First-principles data

Q: What does HISS give for Zn on Si's site near the interface of amorphous SiO2 on amorphous InGaZnO4 (model 2) (1.6 Å into the amorphous SiO2 from interface 2, at a site bonded to 4 O) (remark: one site in one model; a metastable level in HSE06; includes a wider rearrangement of the stack; not converged with the cell's size; the same calculation in HSE06 missed its lab check)?
A: The transition level above valence band of amorphous InGaZnO4 (0/-1) is 1.86 eV and the transition level above valence band of amorphous InGaZnO4 (-1/-2) is 1.52 eV.